r²SCAN predicts that cleavage through a sheet of Te on Al sites in the (111) plane of Al (Fm-3m) (3.63 Te per nm² or 1 per 4 primitive cells of the plane, neutral cell, cut between atomic planes 2.30 Å apart) (remark: not checked against measurements; the guests' form in the crystal is probably only metastable) has a rigid ΔW_sep per Te atom (doped minus pure crystal) of -1.09 eV, a peak tensile stress in unrelaxed cleavage of 8.20 GPa and a peak traction change Δσ_max/σ_max,0 relative to the pure crystal of -39.8 %.